Formula & System & Functional & Remark & Lower principal in-plane strain from the bulk's lattice (positive if tensile) [%] & Higher principal in-plane strain from the bulk's lattice (positive if tensile) [%] & Energy gained by relaxing the in-plane lattice [meV per cation] \\
\hline
free-standing SnO2(100) thin film (rutile, P42/mnm, 6 cation layers) & in-plane lattice relaxed, with areas as cut, bare & r2SCAN+rVV10 & not checked against measurements & -1.74 & 1.17 & 14.0 \\
a free-standing (001) film of 6 cation layers cut from antipolar orthorhombic (Pbca) HfO2 & indexed on a 10.0 × 5.2 × 5.0 Å cell, in-plane lattice relaxed, with areas as cut, bare & r2SCAN+rVV10 & not checked against measurements & -0.90 & 0.62 & 2.6 \\
a free-standing (-111) film of 2 cation layers cut from monoclinic (P21/c) Hf0.5Zr0.5O2 & Hf and Zr in alternate planes, in-plane lattice relaxed, with areas as cut, bare & r2SCAN+rVV10 & not checked against measurements & -3.24 & -2.36 & 55.0 \\
unsupported w-ZnO(11-20) film (P6_3mc, 10 cation layers) & in-plane lattice relaxed, with areas as cut, bare & r2SCAN+rVV10 & not checked against measurements & 0.10 & 0.68 & 0.4 \\